{"compound": "rhombohedral NaSn₂(PO₄)₃", "space_group": "R-3c", "method": "r2SCAN shifted to the HSE06 gap", "n⊥c (λ = 589 nm)": 1.60, "n (E ∥ c, λ = 589 nm)": 1.61}
{"compound": "BaU2Te5", "space_group": "I4/mcm", "method": "r2SCAN+rVV10 shifted to the HSE06 gap", "n⊥c (λ = 589 nm)": 3.28, "n (E ∥ c, λ = 589 nm)": 3.70}